BeCo2O3 (No. 44), -3% biaxial strain parallel to (001); SevenNet-l3i5 (machine-learned potential); energy relative to the unstrained cell 5.503 meV/atom; mean in-plane stress, positive in tension -2.921 GPa